First-principles data

Within DFT (r2SCAN), HfSc$_2$Mn$_3$Ge$_3$ (Amm2, #38) is found to have a mean bond length at the Hf site for 15-fold coordination of 3.111 Å.